{"compound": "amorphous Al2O3/amorphous InGa3Zn2O8 heterostructure", "system": "Al atom (bonded to 3 O at 1.74 to 1.77 Å and 1 N at 1.81 Å; bonded to the added N; 0.3 Å into the amorphous InGa3Zn2O8 from the interface) at an O vacancy with added NH (charge 0; 0.6 Å into the amorphous Al2O3 from the interface) in a stack", "method": "r2SCAN ΔSCF on HSE06 geometries", "remark": "atoms' shifts narrowly missed their lab check; one small model of the interface; includes a wider rearrangement of the stack; the frozen core made Al's shifts 12% off in test molecules; includes this model's interface dipole", "Al 2p core-electron binding energy shift (ΔCEBE), zeroed at the interior average of the amorphous Al2O3 film without the defect [eV]": -0.78}